First-principles data

RPBE on rescaled r2SCAN geometries predicts that (100) cleavage through a layer of substitutional Sc on Mo sites in Mo [Im-3m] (2.52 Sc atoms/nm² (1 per 4 primitive surface cells), charge-neutral supercell, cleaved between atomic layers 1.58 Å apart) (remark: not checked against measurements; may be of another magnetic state) has a change in the rigid work of separation per Sc atom (from the pure crystal's) of -1.46 eV, a peak traction (in rigid separation, estimated at r2SCAN's peak opening) of 34.1 GPa and a relative change in the peak traction (from the pure crystal's, estimated at r2SCAN's peak opening) of -8.3 %.